Crystal, Symmetry, System, measured, Theory, Remark, Result
MgZrPd2, "P6_3/mmc, hexagonal", -, -, PET-MAD-S 1.6 (machine-learned potential), -, formation energy from the elements -0.67 eV per atom
Mo4GaSiC2, "P-6m2, hexagonal", -, -, r2SCAN, -, density of states N(E) averaged over approximately EF ± 0.2 eV 0.512 states/eV per atom
C6H6In2F2O4, "P-1, triclinic", pressure: 0.5 GPa, -, HSE06+D3, -, theoretical bandgap energy 4.41 eV
LuTa3O9, "Pnma, orthorhombic", -, -, PBEsol, without LO-TO splitting, highest-frequency Γ mode without LO–TO splitting 894 cm^-1
SrV2O5, "Pmmn, orthorhombic", -, -, r2SCAN, -, K0 71 GPa
wolframite-type magnesium tungsten oxide, -, uniaxial [100] strain of +1.5%, "unstrained MgWO4 (wolframite, P2/c): highest zone-centre phonon = 916.8 cm⁻¹ (highest Raman-active mode (Ag); infrared modes not listed, Raman spectroscopy)", PBEsol, without LO-TO splitting, highest-frequency Γ mode without LO–TO splitting 896 cm^-1
H2GaCl5, "P1, triclinic", -, -, HSE06+BSE, -, binding energy Eb of the lowest-energy direct exciton 2.091 eV; first bright exciton energy EX 4.295 eV; real part of the complex refractive index at 589 nm with excitonic effects 1.734
CdGaPSe, "R3m, rhombohedral", -, -, PBEsol, -, theoretical Eg^dir 0.596 eV
Nb5Ru, "P4/mmm, tetragonal", (001)-plane biaxial strain: +1%, -, SCAN+rVV10, -, density of states N(E) averaged over approximately EF ± 0.2 eV 0.738 states/eV per atom
Pt3CoCu6Al2, "Cm, monoclinic", -, -, r2SCAN, -, average distance from the Pt site to its first coordination shell 2.742 Å
MoRuAl, "P-6m2, hexagonal", -, -, PBEsol, -, K0 230 GPa
LaN2, "Fm-3m, cubic", -, -, HSE06, -, density of states N(E) averaged over approximately EF ± 0.2 eV 1.014 states/eV per atom; ⟨vF⟩ 3.952 10⁵ m/s
CsZnAlP2, "C2/m, monoclinic", -, -, r2SCAN, -, cell volume per atom 25.9 Å³ per atom
Cs2ThI6, "Fm-3m, cubic", -, -, PBEsol, doubtful, hole effective mass (harmonic mean over directions) 0.947 m₀
ZnMoSe4, "P2/c, monoclinic", -, -, PBEsol, -, ρ_calc 6.123 g/cm^3; average nearest-neighbour interatomic distance 2.432 Å; lattice constant a 5.546 Å; lattice parameter b 7.560 Å; unit cell dimension c 6.173 Å; β angle of the conventional unit cell 90.35 °
Cs4Mg2Cd2Sb3As, "Fmm2, orthorhombic", pressure: 1.5 GPa, -, HSE06, -, lattice constant a 9.557 Å; lattice parameter b 9.586 Å; unit cell dimension c 17.48 Å; ρ_calc 5.164 g/cm^3; average nearest-neighbour interatomic distance 3.116 Å
NaAg3HfS4, "Imm2, orthorhombic", -, -, MS0, doubtful: it includes the strain energy of another functional's geometry, energy relative to the ordered P-43m structure 46.91 meV per atom
FeSnSi2, "Cmcm, orthorhombic", fixed FeAlSi2 cell, -, r2SCAN-L, -, density of states N(E) averaged over approximately EF ± 0.2 eV 0.388 states/eV per atom
InGaPSb, Pmmm, on the lattice of InGaAsSb, -, PBEsol, -, average nearest-neighbour interatomic distance 3.091 Å; average nearest-neighbor distance at the 12-coordinate P site 3.172 Å
SrZrO3, Cmcm, +5.4% shear strain between [100] and [001], -, HSE06, -, theoretical Eg^dir 5.037 eV; strain energy per atom 11.26 meV per atom; tangential stress 4.810 GPa
LaPtAs, I41md, -, -, PBEsol, -, density of states N(E) averaged over approximately EF ± 0.2 eV 0.486 states/eV per atom; GH 41.13 GPa; Hill Young's modulus EH 110.6 GPa; C11 164.6 GPa; C12 85.61 GPa; C13 89.24 GPa
BeMgHgSe3, "Cm, monoclinic", -, -, HSE06, -, formation energy from the elements -0.84 eV per atom
Li8Se3SO16, "P2, monoclinic", -, -, HSE06, -, theoretical Eg^dir 5.913 eV; median optical excitation energy 12.91 eV
RuPd3Co2Si3, Amm2, -, -, rVV10, -, magnetic moment 0.24 μB/atom